Computed values

[LDA] tetragonal MgC2 (I4/mmm, no. 139), (001) face, 14.1 Å thick film (remark: doubtful: it includes the strain energy of another functional's geometry): specific surface energy = 1.27 J m⁻²
[MACE-MPA-0 (machine-learned potential)] monoclinic NiRuGe2 (P21, no. 4), (001) face, 4.7 Å thick film: specific surface energy = 1.02 J m⁻²
[PBEsol] CoCu (P-6m2), (11-20) surface, 7.4 Å film: specific surface energy = 2.33 J m⁻²
[PBEsol] BaTaS3 (P63/mmc), (10-10) surface, 18.0 Å film (remark: doubtful: it includes the strain energy of another functional's geometry): specific surface energy = 0.34 J m⁻²
[PET-OMat-S (machine-learned potential)] rhombohedral ordered TiPtGe0.5Si0.5 (R3m, no. 160), (11-20) face, 8.3 Å thick film: specific surface energy = 1.90 J m⁻²
[PBEsol] tetragonal Co2Cr (I4/mmm, no. 139), (110) face, 10.4 Å thick film (remark: doubtful): specific surface energy = 3.49 J m⁻²
[LDA] hexagonal Pt2Si, (10-10) face, 16.9 Å thick film (remark: doubtful: it includes the strain energy of another functional's geometry): specific surface energy = 2.10 J m⁻²
[PBEsol] Sr2OS (R-3m), (11-20) surface, 5.9 Å film (remark: doubtful: it includes the strain energy of another functional's geometry): specific surface energy = 0.89 J m⁻²
[SevenNet-0+D3(BJ) (machine-learned potential)] tetragonal ZrOS (P4/nmm, no. 129), (100) face, 7.2 Å thick film: specific surface energy = 1.39 J m⁻²
[MEAM (force field)] fcc Ir (Fm-3m, no. 225), (111) face, 4.5 Å thick film: specific surface energy = 2.84 J m⁻²
[PET-MAD-S 1.6 (machine-learned potential)] Bi2Sb2Se3Te3 (Cm), (010) surface, 6.3 Å film: specific surface energy = 0.30 J m⁻²
[PBE] trigonal ordered Mg0.5Cd0.5S (P3m1, no. 156), (11-20) face, 6.2 Å thick film: specific surface energy = 0.44 J m⁻²
[MACE-MPA-0 (machine-learned potential)] rhombohedral VGaC2 (R3m, no. 160), (11-20) face, 4.9 Å thick film: specific surface energy = 1.64 J m⁻²
[RPBE] Al2O3 (R-3), (11-20) surface, 9.6 Å film (remark: doubtful: it includes the strain energy of another functional's geometry): specific surface energy = 1.40 J m⁻²; vs experimental value: Al2O3 (phase not stated): mean surface energy 0.905 J/m² (face)
[WC] hexagonal close-packed Ti, (0001) face, 9.2 Å thick film (remark: doubtful: it includes the strain energy of another functional's geometry): specific surface energy = 2.14 J m⁻²; vs experimental value: Ti (P63/mmc): mean surface energy 1.7 J/m²
[WC] ilmenite SnZnO3, (0001) face, 19.1 Å thick film (remark: doubtful: it includes the strain energy of another functional's geometry): specific surface energy = 0.62 J m⁻²
[PBEsol] trigonal Al4N3P (P3m1, no. 156), (11-20) face, 8.2 Å thick film: specific surface energy = 1.02 J m⁻²
[SevenNet-0+D3(BJ) (machine-learned potential)] rhombohedral Cs2HF (R-3m, no. 166), (11-20) face, 8.6 Å thick film: specific surface energy = 0.27 J m⁻²
[SevenNet-0 (machine-learned potential)] orthorhombic Al5Ni (Cmmm, no. 65), (100) face, 3.9 Å thick film: specific surface energy = 0.70 J m⁻²
[LDA] orthorhombic NbTiO4 (Cmmm, no. 65), (100) face, 13.2 Å thick film (remark: doubtful: it includes the strain energy of another functional's geometry): specific surface energy = 1.06 J m⁻²
[PBEsol] LaO (Fm-3m), (110) surface, 9.0 Å film: specific surface energy = 1.49 J m⁻²
[PBE+D3(BJ)] alpha-CdSO4 (Pmn21), (100) surface, 9.9 Å film (remark: doubtful: it includes the strain energy of another functional's geometry): specific surface energy = 0.64 J m⁻²
[LDA] tetragonal AgTi (P4/nmm, no. 129), (110) face, 6.0 Å thick film: specific surface energy = 1.97 J m⁻²
[PBEsol] tetragonal TlCsClI (P4mm, no. 99), (110) face, 7.0 Å thick film (remark: doubtful: it includes the strain energy of another functional's geometry): specific surface energy = 0.10 J m⁻²
[MACE-MPA-0+D3(BJ) (machine-learned potential)] trigonal ordered Ga0.5Al0.5As (P3m1, no. 156), (11-20) face, 8.1 Å thick film: specific surface energy = 0.79 J m⁻²
[PET-OMat-S (machine-learned potential)] InAlAsSb (R3m), (11-20) surface, 8.6 Å film: specific surface energy = 0.34 J m⁻²
[PBEsol] tetragonal AuHf2 (I4/mmm, no. 139), (001) face, 5.8 Å thick film: specific surface energy = 2.88 J m⁻²
[PBE] β-tin-type InSb (I-4m2), (100) surface, 9.0 Å film: specific surface energy = 0.32 J m⁻²
[PET-OMAD-S (machine-learned potential)] GaAl2N3 (P-3m1), (11-20) surface, 8.7 Å film: specific surface energy = 2.75 J m⁻²
[LDA] CoNi2 (P-3m1), (0001) surface, 18.0 Å film: specific surface energy = 2.82 J m⁻²
[PBE] orthorhombic FeSe2, (010) face, 17.4 Å thick film (remark: doubtful): specific surface energy = 0.94 J m⁻²
[MACE-MPA-0+D3(BJ) (machine-learned potential)] β-Y2Si2O7 (C2/m, no. 12), (110) face, 10.8 Å thick film: specific surface energy = 1.24 J m⁻²